Crystal	Space group	System	Functional	Theoretical bandgap [eV]
Ni4W(101)	No. 87	11.9 Å thin film	OFR2	0.00